We ran DFT-r2SCAN on tetragonal ordered TiGa₀.₅Al₀.₅ (P4/mmm) and found that its DOS near EF (about ±0.2 eV) is 0.707 states/eV per atom.
When MnFePtNi (Pmmm) (+2.4% uniaxial strain along [100]) is calculated with DFT-r2SCAN, the DOS near EF (about ±0.2 eV) is 0.542 states/eV per atom, the average vF is 4.681 10⁵ m/s, the spin polarization ratio near the Fermi energy is -39.72 % and the largest single-site spin moment (m_max) is 3.827 Bohr magnetons.
We ran vdW-DF2 on orthorhombic NiPtGeSi (Pmn2₁) and found that its DOS near EF (about ±0.2 eV) is 0.259 states/eV per atom.
When IrCoNi2Si4 (Pm) (+1.2% biaxial strain in the (001) plane) is calculated with DFT-PBE, the DOS near EF (about ±0.2 eV) is 0.356 states/eV per atom.
We ran DFT-PBE on hexagonal VSrS₃ (P6₃/mmc) (on the lattice of BaVS3) and found that its DOS near EF (about ±0.2 eV) is 0.718 states/eV per atom, its spin polarization ratio near the Fermi energy is 80.41 % and its largest single-site spin moment (m_max) is 0.790 Bohr magnetons.
When rhombohedral PtMgO₂ (R3̄m) (+2% uniaxial strain along [11-20]) is calculated with DFT-PBE, the DOS near EF (about ±0.2 eV) is 0.841 states/eV per atom, the average vF is 2.452 10⁵ m/s, the ΔE vs. the undeformed cell is 1.325 meV/atom and the axial stress under uniaxial loading (tensile positive) is 2.096 GPa.
When PtZnAl4 (I422) (-1.6% uniaxial strain along [001]) is calculated with DFT-PBEsol, the DOS near EF (about ±0.2 eV) is 0.338 states/eV per atom.
We ran DFT-PBE on orthorhombic Ni₃Pd (Cmmm) (-2.4% biaxial strain in the (100) plane) and found that its DOS near EF (about ±0.2 eV) is 1.547 states/eV per atom, its spin polarization ratio near the Fermi energy is -77.33 % and its largest single-site spin moment (m_max) is 0.750 Bohr magnetons.
When orthorhombic WTaHf (Imma) is calculated with revPBE, the DOS near EF (about ±0.2 eV) is 1.105 states/eV per atom.
We ran LDA (VWN) on orthorhombic Nb₂TiHf₂N₅ (Immm) (+2.25% biaxial strain in the (010) plane) and found that its DOS near EF (about ±0.2 eV) is 0.436 states/eV per atom.
We ran DFT-PBEsol on orthorhombic ordered Hf₀.₅Ti₀.₅Se₂ (Cmmm) (at 6 GPa) and found that its DOS near EF (about ±0.2 eV) is 0.171 states/eV per atom and its H − H(R3̄m) is -27.81 meV/atom.
When cubic SnRuSr₂O₆ (Fm3̄m) is calculated with DFT-PBEsol, the DOS near EF (about ±0.2 eV) is 0.414 states/eV per atom and the spin polarization ratio near the Fermi energy is -91.93 %.
We ran DFT-PBEsol on VGe3 (Pm-3n) and found that its DOS near EF (about ±0.2 eV) is 0.576 states/eV per atom, its spin polarization ratio near the Fermi energy is -37.20 % and its largest single-site spin moment (m_max) is 1.413 Bohr magnetons.
We ran DFT-PBE on hcp Ag (+3% biaxial strain in the (0001) plane) and found that its DOS near EF (about ±0.2 eV) is 0.284 states/eV per atom and its average vF is 13.07 10⁵ m/s.
We ran rSCAN on trigonal ReMoS₂Se₂ (P3m1) and found that its DOS near EF (about ±0.2 eV) is 0.480 states/eV per atom.
When Ni2In-type InCu₂ is calculated with vdW-DF, the DOS near EF (about ±0.2 eV) is 0.198 states/eV per atom.